Simulation summary

Formula  Symmetry  System  Theory  Result
CuPtSn2  -  (10-10)-cut slab, about 11 Å thick  DFT-LDA  DOS within ~0.2 eV of E_F 0.467 states/eV per atom
MgO3Pb  #161  -  DFT (PBEsol)  unit-cell edge length a 5.407 Å; length of lattice vector c 14.36 Å; calculated density 7.661 g cm⁻³; mean NN distance 2.076 Å; min. internuclear distance 2.061 Å